DFT results

Si(110) with adsorbed H covering the rest of the surface, band of the symmetric Ge-H stretch of GeH3 bonded to Ge (one mode per cell) at the reacting site before the step GeH3* → GeH* + H2(g) (at two bonded surface atoms (Ge-GeH3 and Ge-H)), 1.3 nm² cell by r²SCAN+rVV10 (remark: not checked against measurements; this method's intensities are noisy on Si and Ge, and weak ones by twofold or more) => per-cell infrared absorption intensity for light polarized normal to the surface 44 km/mol
α-cristobalite SiO2(101) surface with 4.9 single silanol groups per nm², band of the O-H stretch of weakly hydrogen-bonded OH bonded to Si (2 modes per cell) at the reacting site before the step O-H* + SiPh(OMe)3 → O-SiPh(OMe)2* + MeOH, 1.6 nm² cell by r²SCAN+rVV10 (remark: such values missed their lab check in r2SCAN+rVV10; rough for a hydrogen-bonded group) => anharmonic frequency (Morse estimate) 3499 1/cm
reaction MoOFCl(g) + e⁻ → MoOF(g) + Cl⁻(g) by B2GP-PLYP-D3(BJ)//ωB97X-D3(BJ) (remark: not checked against measurements) => reaction threshold energy from thermochemistry at 0 K 0.86 eV
bare TiN(100) versus amorphous SiO2 with 4.1 OH per nm², initial uptake of (2,4-dimethylpentadienyl)(ethylcyclopentadienyl)ruthenium after the inhibitor (dimethylamino)trimethylsilane (100 Pa; a layer with a one-molecule gap in each cell wherever it stays), precursor at 10 Pa by transition-state theory on optB88-vdW//r²SCAN+rVV10 (no better than guessing on published processes) (remark: r2SCAN+rVV10 missed its lab check on sticking probabilities; first steps on ideal surfaces, not a film's selectivity; one patch of a glass that a learned potential made; the limits are for a further step that takes 1 s or no time; the slab has a lower form; this approach missed its lab check on selectivity; uptake on SiO2 is rough; uptake on TiN(100) may be too high) => lower bound of log10 of the TiN(100)-to-SiO2 uptake-rate ratio at 250 °C 6.7, upper limit of log10 of the uptake rate on TiN(100) over that on SiO2 at 250 °C 8.5
Ru(PF3)2 on Al-terminated RuAl(100) by rev-vdW-DF2 => net atoms-in-molecules (AIM) charge of the adsorbate -2.06 e, work-function difference between the surface with and without the adsorbate, one adsorbate per 1.07 nm² 1.69 eV, harmonic ν_max of the adsorbate 836 1/cm
reaction Al(N(CH3)2)(CH3)* → Al(CH3)* + N(CH3)2* on Mo(111) by optB88-vdW//rev-vdW-DF2 (remark: this method puts whole depositions too far uphill) => surface reaction energy ΔE, each adsorbate in its own cell 0.13 eV
OH-terminated amorphous Al2O3 (restructured, HF uptake of 0.9 molecules nm⁻²), removal of one surface atom as H2O(g), 1.11 nm² cell by HSE06//r²SCAN+rVV10 (remark: not checked against measurements; a rebuilt layer, which a real surface needn't reach; an upper bound; one patch of a glass that a learned potential made) => minimum removal energy over the sites sampled, any ligands coming from the surface 0.93 eV
gas-phase dissociation BMeI2 → BI2 + CH3 by CCSD(T)//ωB97X-D3(BJ) (remark: not checked against measurements) => D_0 4.30 eV
tantalum arsenide in I41md, #109, isolated [100] wire in vacuum, 0.8 nm in diameter,, 10 atoms per repeat, as Ta5As5, 300 K, current along the wire by PBEsol + non-self-consistent spin-orbit coupling on rescaled r²SCAN geometries (remark: not checked against measurements) => ballistic conductance for a Fermi level shift of -0.2 eV 2.38 G₀, ballistic conductance for a Fermi level shift of -0.1 eV 2.00 G₀, ballistic conductance for a Fermi level shift of +0.1 eV 2.55 G₀, ballistic conductance for a Fermi level shift of +0.2 eV 3.87 G₀
B4 zinc oxide, nickel substituting for zinc, charge +1, spin 3/2, about C3v symmetry, nucleus: Zn with 4 O at 1.96 to 2.03 Å, 3.22 Å from the atom with the most spin, mean of 3 alike by HSE06 (remark: the isotropic part lacks core polarization) => ⁶⁷Zn principal hyperfine coupling constant (smallest in magnitude) -0.45 MHz, ⁶⁷Zn HFC tensor eigenvalue of intermediate magnitude -0.99 MHz, ⁶⁷Zn principal hyperfine coupling constant (largest in magnitude) -1.32 MHz
pristine CoSi2(111) terminated by a complete Si–Co–Si triple layer, O atom (bonded to 3 Si of the surface) of reacted O3 (split into 2 × O (on Si) and O (on Co and Si)), coverage 0.91 per nm² by PBEsol ΔSCF on r²SCAN+rVV10 geometries (remark: not checked against measurements; other products may be lower) => core-level O 1s binding-energy shift (relative to O bonded to 2 O in gaseous O3, after adding the adsorbate-free surface's work function) -10.60 eV
clean Pt(111) surface, reaction AcOH → OAc* + H* (by O-H scission; AcOH = acetic acid), 1.07 nm² cell by r²SCAN+rVV10 (remark: its electronic state is in doubt) => dTS(O–H) of the bond cleaved in the reaction 1.56 Å, lower bound on the saddle-point imaginary frequency 387 1/cm, zero-point correction to the activation energy measured from the separated reactants -0.15 eV
N(CH3)2 adlayer on the Mo/N-terminated β-Mo2N(001) surface, 1.08 nm² cell by rev-vdW-DF2 => φ (coverage 3.7 nm⁻²) 3.22 eV, average QTAIM (Bader) charge per adsorbate at 3.7 nm⁻² -0.52 e, φ (coverage 4.6 nm⁻²) 3.14 eV, average QTAIM (Bader) charge per adsorbate at 4.6 nm⁻² -0.50 e, φ (coverage 5.6 nm⁻²) 2.96 eV, average QTAIM (Bader) charge per adsorbate at 5.6 nm⁻² -0.52 e
reaction HfCpN* → HfN* + (Cp)* on Hf/N-terminated HfN(100) by harmonic transition-state theory on r²SCAN+rVV10//rev-vdW-DF2 (remark: the same calculation in rev-vdW-DF2 missed its lab check on barriers; the program warned about an electronic state; DFT didn't follow the whole path) => log10 kf(200 °C) in s⁻¹ 3.3, log10 kf(300 °C) in s⁻¹ 4.9, log10 kf(400 °C) in s⁻¹ 6.0, log10 of the reverse rate coefficient in s⁻¹ per surface site at 300 °C, for unit coverages of the reacting species 9.2
diamond (carbon), lithium at an interstitial site, charge +1 by PBEsol (remark: from a small supercell, whose images affect the defect strongly) => diagonal element of the isotropic on-site force-constant matrix of Li 28.8 eV/Å²
amorphous InGaZnO4 generated with a cooling rate of 270 K/ps, O atom (neighbours Ga at 1.88 Å (which has 4 O), In at 2.18 Å (6 O), In at 2.26 Å (5 O), In at 2.29 Å (5 O); 2.72 Å from the defect) at an O vacancy (charge 0; the missing O was bonded to 2 In and 2 Zn; nearest metals Zn at 1.5 Å, Zn at 1.9 Å, In at 1.9 Å, In at 2.4 Å and Ga at 3.5 Å) by r²SCAN ΔSCF (remark: not checked against measurements; a learned potential made the glass) => O 1s XPS binding energy shift vs. the mean over O atoms in the defect-free film 0.08 eV
pair of neutral Cu and In atoms in vacuum, lowest electronic state found, spin-unrestricted by scalar-relativistic r²SCAN => 2M_S at R = 1.3 Å 2, 2M_S at R = 1.4 Å 2, 2M_S at R = 1.5 Å 2, 2M_S at R = 1.6 Å 0.00, 2M_S at R = 1.8 Å 0.00, 2M_S at R = 2 Å 0.00
gas-phase dissociation Si(nPr)Cl2 → SiCl2 + nPr by ωB97M-V//ωB97X-D3(BJ) (remark: not checked against measurements) => D_0 1.78 eV
gaseous WO(OMe)2, name: dimethoxooxotungsten by binary-encounter-Bethe (BEB) theory on Hartree-Fock orbitals with an ωB97M-V threshold (remark: not checked against measurements; Hartree-Fock's electronic state may differ from DFT's) => 8 eV total electron ionisation (EI) cross-section 0.115 Å², 10 eV total electron ionisation (EI) cross-section 0.616 Å², 12 eV total electron ionisation (EI) cross-section 1.06 Å², 15 eV total electron ionisation (EI) cross-section 2.12 Å², 20 eV total electron ionisation (EI) cross-section 4.70 Å², 30 eV total electron ionisation (EI) cross-section 9.04 Å²
NiAl3 in Pnma, #62, hop of a host Ni atom into an adjacent Ni vacancy, 4.07 Å jump with fractional vector 0.26, 0.5, 0.11 by r2SCAN (remark: not checked against measurements; the jump passes through an intermediate minimum) => migration barrier 2.87 eV
pair of neutral V and Lu atoms in vacuum, lowest electronic state found by scalar-relativistic r²SCAN => ε_HOMO(R = 2.2 Å) -3.50 eV
gas-phase reaction ScCp2(CF3) → ScCp2 + CF3 by ωB97M-V//PBE0-D3(BJ) (remark: not checked against measurements) => BDE_298 330.0 kJ/mol, Gibbs energy change on reaction at 298 K and 1 bar 274 kJ/mol, Gibbs energy change on reaction at 500 K and 1 bar 237 kJ/mol, Gibbs energy change on reaction at 700 K and 1 bar 202 kJ/mol
Rh(111) with 1.0 Cl per nm² on its terrace, etch step *RhCl + *Cl → RhCl2(g) (the Rh is an adatom, and takes Cl from the terrace), 0.99 nm² cell by rev-vdW-DF2//r²SCAN+rVV10 (remark: not checked against measurements; a higher saddle may lie on the way; its electronic state is in doubt; r2SCAN+rVV10's magnetism here may be an artefact) => Ea 0.09 eV, reverse activation barrier relative to the adsorbed products 0.27 eV
normal Si-Si bond in the near-interface region of SiO2 on (001)-oriented Si (model 3), 1.6 Å into the Si from interface 1, total charge 0, reaction: Si-Si + H2 → Si-H + H-Si by r2SCAN (remark: one path at one site in one model; the reactants have a lower arrangement; not checked against measurements) => activation energy of the forward reaction 1.57 eV, reaction energy, ΔE -0.04 eV
rutile TiO2 with 1 Y for Ti and 1 P for Ti in 8 formula units, lowest arrangement found, stress-free, space group P1, the ideal rutile cell's axes a ≤ b by PBEsol (remark: not checked against measurements; the cell is polar, so this may be a frozen ferroelectric's response; undoped rutile TiO2 comes out much too soft; includes local shifts around the defects) => polarization estimated from nominal ionic charges 33.1 μC/cm²
Y-substituted AlN in the layered hexagonal phase, kept flat, with Y at 16.7% cation-site occupancy, clamped to the wurtzite phase's (0001) plane at +2% biaxial strain, one quasi-random Al40Y8N48 cell by r²SCAN+rVV10 (remark: not checked against measurements) => a-axis lattice parameter 3.288 Å, c 4.537 Å
gaseous SiMe, name: methylsilicon by PBE0-D3(BJ)//ωB97X-D3(BJ) (remark: this method's mean absolute error is over its lab check's limit) => adiabatic electron affinity EA_ad 0.90 eV
gaseous WF2Cl3⁺, singlet, cation of: trichlorodifluorotungsten by ωB97X-D3(BJ) => vibrational zero-point energy 0.262 eV, harmonic wavenumber of the lowest-frequency vibration 91 1/cm, highest normal-mode frequency (harmonic) 745 1/cm
polar orthorhombic (Pca21) Hf0.5Zr0.5O2 with Gd on 3.12% of the cation sites, Sc on 3.12% of the cation sites and compensating vacancies on 1.56% of the O sites, stress-free, one quasi-random Hf15Zr15GdScO63 cell, uniform polarization reversal through the tetragonal structure by HSE06 on r²SCAN+rVV10 geometries (remark: not checked against measurements) => activation barrier for ferroelectric switching 40.4 meV per formula unit
initially bare Al(110), after adsorbing 6.7 S per nm², 0.90 nm² cell by RPBE//r²SCAN+rVV10 (remark: a rebuilt layer, which a real surface needn't reach; r2SCAN+rVV10 missed its lab check on level shifts) => φ 4.21 eV, change in surface work function compared with the surface before modification 0.18 eV
a-Si3N4 surface bearing 4.3 NH2 groups and 4.3 NH groups per nm², reaction N-H* + HfCp(NMe2)3 → N-Hf(C5H5)(NMe2)2* + HNMe2 (HfCp(NMe2)3 = (cyclopentadienyl)tris(dimethylamido)hafnium) at a full inhibitor layer of benzotriazole (bound by benzotriazole + NH2* → C6H4N3* + NH3; 3.4 per nm²), 1.16 nm² cell, gas at 10 Pa by transition-state theory on r²SCAN+rVV10 (remark: not checked against measurements; from a constrained structure, not a true saddle; its edge-sharing tetrahedra may be unusually reactive; one patch of a glass that a learned potential made; the slab has a lower form; with estimated vibrations) => log10 of the pre-exponential factor for the reaction from the adsorbed state in s⁻¹ at 250 °C 11.0, log10 of the rate constant from the adsorbed state in s⁻¹ at 250 °C -41.2
gas-phase reaction InMe2(dmp) + H2O → InMe(OH)(dmp) + CH4, dmp: 3-dimethylaminopropyl by transition-state theory on PBE0-D3(BJ) (remark: not checked against measurements; the barrier from the reactants' complex may be much higher) => log10(k′/s⁻¹), with k′ the pseudo-first-order rate constant at 100 Pa co-reactant and 200 °C -4.3, log10(k′/s⁻¹), with k′ the pseudo-first-order rate constant at 100 Pa co-reactant and 300 °C -3.1, log10(k′/s⁻¹), with k′ the pseudo-first-order rate constant at 100 Pa co-reactant and 400 °C -2.3